DFT results

Compound & System & Method & Remark & Result \\
\hline
ZrO$_{2}$:Lu (Pca2₁, 6.25% cation-site substitution, 1.56% of O sites vacant for charge balance) & ε$_{biax}$ = -2%, (001) film, one Zr$_{30}$Lu$_{2}$O$_{63}$ SQS, monodomain, axes: 1 long, 3 along P (P = 0 in fluorite) & DFT-LDA & not checked against measurements; functionals disagree widely & e33 piezoelectric coefficient -1.00 C m⁻² \\
Y,Ga-codoped polar orthorhombic (Pca2_1) Hf$_{0.5}$Zr$_{0.5}$O$_{2}$ with Y on 6.25% and Ga on 6.25% of the cation sites and compensating vacancies on 3.12% of the O sites & 0 GPa, Hf$_{14}$Zr$_{14}$Y$_{2}$Ga$_{2}$O$_{62}$ quasirandom supercell, single configuration, single domain, 1-axis on the long axis, 3-axis on the polarization vector as defined from cubic fluorite & DFT-LDA & not checked against measurements & e33 piezoelectric coefficient -0.88 C m⁻²; e31 piezoelectric coefficient 0.57 C m⁻²; e32 piezoelectric coefficient -1.94 C m⁻²; e15 piezoelectric coefficient 0.20 C m⁻²; e24 piezoelectric coefficient 0.82 C m⁻² \\